DFT results

| crystal | symmetry | theory | result | measured |
|---|---|---|---|---|
| rhombohedral CdGaSbS | R3m, No. 160 | r2SCAN+rVV10 | mass density 5.21 g cm⁻³; decomposition energy (negative if stable) 14 meV atom⁻¹; E_coh per atom 3.04 eV/atom | - |
| monoclinic La₄SnI₅ | C2/m, No. 12 | r2SCAN+rVV10 | mass density 5.47 g cm⁻³; decomposition energy (negative if stable) 24 meV atom⁻¹; E_coh per atom 4.23 eV/atom; density of states at the Fermi energy 0.53 per eV per atom | - |
| hexagonal TbGa₃ | P6₃/mmc, No. 194 | DFT (r2SCAN) | mass density 7.98 g cm⁻³; decomposition energy (negative if stable) -5 meV atom⁻¹; density of states at the Fermi energy 0.25 per eV per atom | - |
| triclinic IrSb₁₆Si₁₅Te₄₈ | P1, No. 1 | r2SCAN+rVV10 | mass density 5.59 g cm⁻³; decomposition energy (negative if stable) 22 meV atom⁻¹; E_coh per atom 3.19 eV/atom; density of states at the Fermi energy 0.00 per eV per atom | - |
| monoclinic MgNb₈Mo₇O₃₂ | Cm, No. 8 | r2SCAN+U | mass density 5.67 g cm⁻³; decomposition energy (negative if stable) 21 meV atom⁻¹ | - |
| orthorhombic WMn₂B | Cmcm, No. 63 | r2SCAN+rVV10 | mass density 11.77 g cm⁻³; decomposition energy (negative if stable) 56 meV atom⁻¹; E_coh per atom 5.63 eV/atom; density of states at the Fermi energy 0.47 per eV per atom | - |
| cubic BaRh₄As₁₂ | Im3̄, No. 204 | r2SCAN+rVV10 | mass density 7.57 g cm⁻³; decomposition energy (negative if stable) 24 meV atom⁻¹; E_coh per atom 4.25 eV/atom; density of states at the Fermi energy 0.44 per eV per atom | - |
| Ta8Mo | I4/mmm | DFT (r2SCAN) | mass density 16.06 g cm⁻³; decomposition energy (negative if stable) 17 meV atom⁻¹; E_coh per atom 7.74 eV/atom; density of states at the Fermi energy 1.11 per eV per atom | - |
| orthorhombic Tb₂FeCo₂ | Immm, No. 71 | DFT (r2SCAN) | mass density 9.08 g cm⁻³; decomposition energy (negative if stable) 42 meV atom⁻¹; density of states at the Fermi energy 0.64 per eV per atom | - |
| orthorhombic LuAgSe₂ | P2₁2₁2₁, No. 19 | r2SCAN+rVV10 | mass density 7.80 g cm⁻³; decomposition energy (negative if stable) 7 meV atom⁻¹; E_coh per atom 4.64 eV/atom | density 7.64 g/cm³ (orthorhombic, AgErSe2 type, X-ray density) |
| OsAl15Bi8As8 | C2 | r2SCAN+rVV10 | mass density 5.56 g cm⁻³; decomposition energy (negative if stable) 224 meV atom⁻¹; E_coh per atom 3.57 eV/atom; density of states at the Fermi energy 0.08 per eV per atom | - |
| monoclinic Cs₂Bi₄Se₇ | P2₁/m, No. 11 | r2SCAN+rVV10 | mass density 6.39 g cm⁻³; decomposition energy (negative if stable) -4 meV atom⁻¹; E_coh per atom 3.12 eV/atom | - |
| trigonal Mg₂ZnAs₂ | P3m1, No. 156 | DFT (r2SCAN) | mass density 4.39 g cm⁻³; decomposition energy (negative if stable) 8 meV atom⁻¹; E_coh per atom 2.73 eV/atom | - |
| tetragonal MnCoAl₂ | P4/mmm, No. 123 | DFT (r2SCAN) | mass density 5.62 g cm⁻³; decomposition energy (negative if stable) 20 meV atom⁻¹; E_coh per atom 4.20 eV/atom; density of states at the Fermi energy 0.33 per eV per atom | - |
| NiAuIn4 | P4/mmm | DFT (r2SCAN) | mass density 9.23 g cm⁻³; decomposition energy (negative if stable) 2 meV atom⁻¹; E_coh per atom 3.18 eV/atom; density of states at the Fermi energy 0.35 per eV per atom | - |
| monoclinic HoAg₁₆In₁₅Se₁₆S₁₆ | C2, No. 5 | HSEsol | mass density 5.47 g cm⁻³; decomposition energy (negative if stable) 20 meV atom⁻¹ | - |
| rhombohedral Bi₁₀Se₃ | R3̄m, No. 166 | HSE06+D3 | mass density 9.68 g cm⁻³; decomposition energy (negative if stable) 8 meV atom⁻¹ | - |
| CsCl-type TiCo | - | OFR2 | mass density 6.67 g cm⁻³; density of states at the Fermi energy 0.66 per eV per atom | - |
| trigonal Li₂ZrN₂ | P3̄m1, No. 164 | r2SCAN+rVV10 | mass density 4.40 g cm⁻³; decomposition energy (negative if stable) -116 meV atom⁻¹; E_coh per atom 5.12 eV/atom | - |
| Sc5PS4 | Immm | r2SCAN+rVV10 | mass density 3.59 g cm⁻³; decomposition energy (negative if stable) 8 meV atom⁻¹; E_coh per atom 5.78 eV/atom; density of states at the Fermi energy 0.47 per eV per atom | - |
| Chinese purple (BaCuSi₂O₆) | I4₁/acd, No. 142 | DFT (r2SCAN) | mass density 4.18 g cm⁻³; decomposition energy (negative if stable) -1 meV atom⁻¹; E_coh per atom 5.93 eV/atom | - |
| tetragonal MoO(SO₄) | P4/n, No. 85 | hybrid DFT (HSE06) | mass density 4.32 g cm⁻³; decomposition energy (negative if stable) 43 meV atom⁻¹ | - |
| trigonal MnCl₂ | P3̄m1, No. 164 | DFT (r2SCAN) | mass density 2.92 g cm⁻³; decomposition energy (negative if stable) -418 meV atom⁻¹; E_coh per atom 3.56 eV/atom | MnCl2 (R-3m): cohesive energy 3.5 eV per atom (heats of formation); MnCl2 (scacchite, R-3m): density 2.988 g/cm³ (298 K, X-ray diffraction) |
| B2 ZrCo | Pm-3m | DFT (r2SCAN) | mass density 7.54 g cm⁻³; E_coh per atom 5.53 eV/atom; density of states at the Fermi energy 0.52 per eV per atom | density 7.7 g/cm³ |
| hexagonal La₁₂Ni₂₃Rh₃₆Cu | P6̄m2, No. 187 | DFT (r2SCAN) | mass density 9.78 g cm⁻³; decomposition energy (negative if stable) 6 meV atom⁻¹; E_coh per atom 5.28 eV/atom; density of states at the Fermi energy 0.91 per eV per atom | - |
| hexagonal Nb₃AlC₂ | P6₃/mmc, No. 194 | DFT (r2SCAN) | mass density 6.79 g cm⁻³; decomposition energy (negative if stable) -1 meV atom⁻¹; E_coh per atom 6.98 eV/atom; density of states at the Fermi energy 0.24 per eV per atom | - |
| tetragonal Pt₄Ag₅ | I4/mmm, No. 139 | DFT (r2SCAN) | mass density 15.01 g cm⁻³; decomposition energy (negative if stable) 96 meV atom⁻¹; E_coh per atom 4.10 eV/atom; density of states at the Fermi energy 0.66 per eV per atom | - |
| monoclinic Sr₂AuGe₂ | C2/m, No. 12 | DFT (r2SCAN) | mass density 6.46 g cm⁻³; decomposition energy (negative if stable) 4 meV atom⁻¹; E_coh per atom 3.69 eV/atom; density of states at the Fermi energy 0.44 per eV per atom | - |
| BaGaN | C2/m | r2SCANh | mass density 5.18 g cm⁻³; decomposition energy (negative if stable) 68 meV atom⁻¹ | - |
| Y2Ga3Ge | Pmm2 | r2SCAN+rVV10 | mass density 6.26 g cm⁻³; decomposition energy (negative if stable) -4 meV atom⁻¹; E_coh per atom 4.42 eV/atom; density of states at the Fermi energy 0.29 per eV per atom | - |
| orthorhombic GeAsSe | Pnna, No. 52 | r2SCAN+D4 | mass density 4.83 g cm⁻³; decomposition energy (negative if stable) -23 meV atom⁻¹ | density 5.03 g/cm³ (X-ray density, X-ray diffraction) |
| rhombohedral Na₃Pd₄H₉ | R3̄m, No. 166 | DFT (r2SCAN) | mass density 5.48 g cm⁻³; decomposition energy (negative if stable) 27 meV atom⁻¹; E_coh per atom 2.79 eV/atom; density of states at the Fermi energy 0.11 per eV per atom | - |